| Compound | Space group | Method | ΔH_mix relative to MnRhSb (F-43m) and MnRhBi (F-43m) [meV/atom] | ν_VRH | Aggregate compressional wave velocity V_P [km s⁻¹] | Transverse sound velocity v_t of the polycrystalline aggregate [km s⁻¹] | Debye characteristic temperature from elastic data [K] |
|---|---|---|---|---|---|---|---|
| Mn4Rh4Bi3Sb | P-43m | DFT-PBEsol | 1.837 | 0.384 | 3.928 | 1.706 | 214.3 |